First-principles data

FeIn2SbO7 in Imma / r2SCAN+U / Sb 5s orbital occupancy per atom: 0.7 / occupied Sb 5s band center relative to the valence band maximum: -8.85 eV / Sb 5p orbital occupancy per atom: 1.0 / occupied Sb 5p band center relative to the valence band maximum: -5.49 eV / O 2p orbital occupancy per atom: 5.0 / occupied O 2p band center relative to the valence band maximum: -3.24 eV
C5H6F6O2 in P1 / r2SCAN+rVV10 / F 2p orbital occupancy per atom: 5.3 / occupied F 2p band center relative to the valence band maximum: -4.92 eV
Y2Zr3Rh2 in C2/m / r²SCAN / Y 4d orbital occupancy per atom: 2.0 / Y 4d-band center vs. E_F (occupied states): -1.53 eV / Zr 4d orbital occupancy per atom: 3.0 / Zr 4d-band center vs. E_F (occupied states): -1.94 eV / Rh 4d orbital occupancy per atom: 8.3 / Rh 4d-band center vs. E_F (occupied states): -3.15 eV
LaYIrZn in F-43m / r²SCAN / La 5d orbital occupancy per atom: 2.7 / La 5d-band center vs. E_F (occupied states): -2.39 eV / La 4f orbital occupancy per atom: 0.2 / La 4f-band center vs. E_F (occupied states): -1.80 eV / Y 4d orbital occupancy per atom: 2.1 / Y 4d-band center vs. E_F (occupied states): -2.38 eV
C16H11Cl3O5 in P-1 / r2SCAN+rVV10 / C 2p orbital occupancy per atom: 2.6 / occupied C 2p band center relative to the valence band maximum: -5.11 eV / H 1s orbital occupancy per atom: 0.6 / occupied H 1s band center relative to the valence band maximum: -6.02 eV / O 2p orbital occupancy per atom: 4.6 / occupied O 2p band center relative to the valence band maximum: -4.46 eV
ScPd6Zn in P4/mmm / r²SCAN / Sc 3d orbital occupancy per atom: 1.7 / Sc 3d-band center vs. E_F (occupied states): -2.56 eV / Pd 4d orbital occupancy per atom: 9.4 / Pd 4d-band center vs. E_F (occupied states): -2.65 eV / Zn 3d orbital occupancy per atom: 10 / Zn 3d-band center vs. E_F (occupied states): -6.94 eV
Ti4Mo2Zn3C3 in C2/c / r²SCAN / Ti 3d orbital occupancy per atom: 2.9 / Ti 3d-band center vs. E_F (occupied states): -2.25 eV / Mo 4d orbital occupancy per atom: 5.3 / Mo 4d-band center vs. E_F (occupied states): -3.08 eV / Zn 3d orbital occupancy per atom: 9.9 / Zn 3d-band center vs. E_F (occupied states): -6.89 eV
GaVMoO6 in P42nm / r2SCAN+U / Mo 4d orbital occupancy per atom: 3.4 / occupied Mo 4d band center relative to the valence band maximum: -4.23 eV / O 2p orbital occupancy per atom: 4.9 / occupied O 2p band center relative to the valence band maximum: -3.42 eV
ZrMn6GaSn5 in P-6m2 / r²SCAN / Zr 4d orbital occupancy per atom: 3.2 / Zr 4d-band center vs. E_F (occupied states): -1.86 eV / Mn 3d orbital occupancy per atom: 5.7 / Mn 3d-band center vs. E_F (occupied states): -2.73 eV / Ga 4s orbital occupancy per atom: 1.3 / Ga 4s-band center vs. E_F (occupied states): -6.75 eV
BaLaPd4In2 in P-6m2 / r²SCAN / Pd 4d orbital occupancy per atom: 9.4 / Pd 4d-band center vs. E_F (occupied states): -2.98 eV / In 5s orbital occupancy per atom: 1.3 / In 5s-band center vs. E_F (occupied states): -5.89 eV / In 5p orbital occupancy per atom: 2.1 / In 5p-band center vs. E_F (occupied states): -2.54 eV
SrGa3Ge in I4mm / r²SCAN / Ga 4s orbital occupancy per atom: 1.2 / Ga 4s-band center vs. E_F (occupied states): -6.59 eV / Ga 4p orbital occupancy per atom: 2.2 / Ga 4p-band center vs. E_F (occupied states): -3.85 eV / Ge 4s orbital occupancy per atom: 1.3 / Ge 4s-band center vs. E_F (occupied states): -9.07 eV
Mg14ZnSb in P-6m2 / r²SCAN / Zn 3d orbital occupancy per atom: 10 / Zn 3d-band center vs. E_F (occupied states): -7.36 eV / Sb 5s orbital occupancy per atom: 1.9 / Sb 5s-band center vs. E_F (occupied states): -9.78 eV / Sb 5p orbital occupancy per atom: 4.7 / Sb 5p-band center vs. E_F (occupied states): -3.46 eV